Al/o-Hf0.5Zr0.5O2/Al stack in short circuit ((001)-oriented Pca2_1 film, (110)-oriented metal), 8 cation planes thick, ordered alloy, fcc Al strained to fit the film, abrupt single-domain model, polarization counted from cubic fluorite, at the interface that the polarization points toward | r²SCAN+rVV10 (remark: not checked against measurements; the electrode is strained by up to 6.9%; an electrode reconstructed) | areal density of contacts from the film's O to the electrode's Al: 10.1 per nm² | shortest length of contacts from the film's O to the electrode's Al: 1.83 Å | mean length of contacts from the film's O to the electrode's Al: 1.86 Å | areal density of contacts from the film's Zr to the electrode's Al: 13.9 per nm² | shortest length of contacts from the film's Zr to the electrode's Al: 2.83 Å | mean length of contacts from the film's Zr to the electrode's Al: 3.06 Å
Al(001)/P4mm-PbTiO3(001)/Al(001) junction in short circuit, 17 cation planes thick, ending in PbO, fcc Al strained to fit the film, abrupt single-domain model, at the interface that the polarization points away from | r²SCAN+rVV10 (remark: not checked against measurements) | areal density of contacts from the film's O to the electrode's Al: 6.6 per nm² | shortest length of contacts from the film's O to the electrode's Al: 1.74 Å | mean length of contacts from the film's O to the electrode's Al: 1.74 Å | areal density of contacts from the film's Pb to the electrode's Al: 6.6 per nm² | shortest length of contacts from the film's Pb to the electrode's Al: 3.10 Å | mean length of contacts from the film's Pb to the electrode's Al: 3.10 Å